First-principles data

pristine monoclinic HfO2(-111), surface Hf atom (bonded to 6 O, and to F of the adsorbate; 1.1 Å below the adsorbate-free surface's top heavy atom) beside intact adsorbed ClF3, coverage = 0.76/nm2 by r2SCAN ΔSCF on r2SCAN+rVV10 geometries (remark: its lab check passed, but had no case like this; at best metastable, as a reacted form is lower; less sure for a transition metal in a compound) -> Hf 4f7/2 relative binding energy (substrate line set to zero) 0.28 eV, initial-state Hf 4f7/2 chemical shift referenced to the substrate signal 0.16 eV, final-state component of the Hf 4f7/2 CLS (referenced to the substrate line) 0.12 eV